{"compound": "α-cristobalite SiO₂(101) slab terminated with NH₂ at 4.9 groups/nm²", "system": "Mo(CO)6 adsorbed, 1.63 nm² cell", "method": "transition-state theory on ωB97M-V//r²SCAN+rVV10", "remark": "not checked against measurements; the slab has a lower form; the surface is metastable, as it has a lower form", "activation energy for molecular desorption from the Arrhenius equation at 250 °C [eV]": 0.42, "log10 of the rate coefficient for molecular desorption in s⁻¹ at 150 °C": 11.6, "log10 of the rate coefficient for molecular desorption in s⁻¹ at 250 °C": 12.6}